DFT results

SrInSiH (space group P3m1) by evGW0@r²SCAN => calculated band gap E$_{g}$ 1.07 eV
ilmenite-type lithium metaarsenate by DD-RSH-CAM => calculated band gap E$_{g}$ 7.71 eV